Simulation summary

TaNbC2 (space group P63/mmc)
functional: r2SCAN
magnetic moment: 0.0 μ_B/atom

CsOsCl6 (space group R-3)
functional: r²SCAN+rVV10
largest local moment: 1.60 μ_B
μ_0M_s: 0.00 T
energy of the lowest non-ferromagnetic order relative to the ferromagnetic state: -32 meV per magnetic atom

Ra2PbFeO6 (space group I4mm)
functional: r2SCAN
mass density: 9.11 g/cm³
formation energy ΔE_cp relative to the most competing phases: 54 meV per atom
E_coh: 4.71 eV per atom

KCN (space group R3m)
functional: HSE06
computed lowest direct bandgap: 7.45 eV

Sr2Ca3N6 (space group C2/m)
functional: r2SCAN
largest local moment: 0.08 μ_B
μ_0M_s: 0.05 T
abs(P(E_F)): 45 %
energy of the lowest non-ferromagnetic order relative to the ferromagnetic state: 1 meV per magnetic atom

Pu3Ru2Pb (space group P4/mmm)
functional: PBE
mass density: 14.17 g/cm³
formation energy ΔE_cp relative to the most competing phases: -2 meV per atom
E_coh: 4.58 eV per atom
Fermi-level density of states: 2.84 per eV per atom

Lu2TaO5(OH) (space group Pc)
functional: HSE06
computed energy gap: 5.6 eV

Ni2F5 (space group Cmmm)
functional: r²SCAN+U
largest local moment: 1.43 μ_B
μ_0M_s: 0.00 T
abs(P(E_F)): 0.0 %
energy of the lowest non-ferromagnetic order relative to the ferromagnetic state: -10 meV per magnetic atom

SmAu4Hg2 (space group I4/mmm)
functional: r2SCAN
mean atomic volume: 21 A^3/atom

NaLiNi2F6 (space group R3)
functional: r²SCAN+U
mean atomic volume: 11 A^3/atom

Tl2AgGaF6 (space group R-3)
functional: r2SCAN
magnetic moment: 0.0 μ_B/atom

LiMn2Ge2 (space group I4/mmm)
functional: r2SCAN
Fermi-level density of states: 0.413 per eV per atom

Mn2SnF12 (space group R-3)
functional: r²SCAN+U
remark: the magnetic order is undecided
largest local moment: 2.35 μ_B
μ_0M_s: 0.35 T
energy of the lowest non-ferromagnetic order relative to the ferromagnetic state: 0.0 meV per magnetic atom

PdPtBr4 (space group P42/m)
functional: HSE06
computed energy gap: 2.0 eV

Li8Sb2O8(O2) (space group P-1)
functional: HSE06
computed energy gap: 4.3 eV

GeC4F3 (space group P1)
functional: r²SCAN+rVV10
mean atomic volume: 11 A^3/atom

monoclinic Ga2S3
functional: r2SCAN
formation enthalpy: -0.8 eV per atom
lab value: formation enthalpy -122.8 kcal/mol (298 K)

MnO (space group P3)
functional: r²SCAN+U
formation enthalpy: -1.9 eV per atom
lab value: MnO (cubic, Fm-3m): formation enthalpy -385 kJ/mol, or -2 eV/atom (298 K)

KLiS2O7 (space group P1)
functional: r2SCAN
mean atomic volume: 15 A^3/atom

BaZnO2 (space group I-42d)
functional: r2SCAN
magnetic moment: 0.0 μ_B/atom

Rb2Tl8S5 (space group P1)
functional: HSE06
computed lowest direct bandgap: 1.10 eV

Cs4CaCdSe4 (space group I-4)
functional: HSE06 under pressure (with r²SCAN+rVV10's cells and pressures)
volume deformation potential a_V of the smallest direct HSE06 gap: -3.90 eV

MnOCl (space group Pmmn)
functional: r²SCAN+rVV10
mean atomic volume: 16 A^3/atom

Be3ScN3 (space group P63/mmc)
functional: r2SCAN
mean atomic volume: 8 A^3/atom